Computed values

PtRhCa$_{2}$P$_{2}$ (Pmc2$_{1}$, #26) was studied in DFT (r2SCAN), where its elastic constant (C11) equals 114 GPa, its elastic constant (C12) equals 61.8 GPa, its elastic constant (C13) equals 52.2 GPa, its elastic constant (C22) equals 236 GPa, its elastic constant (C23) equals 92.3 GPa and its elastic constant (C33) equals 201 GPa.
Within DFT (r2SCAN), CoTi$_{2}$Zr$_{2}$ (C2/m, #12) is found to have an elastic constant (C46) of -3.2 GPa.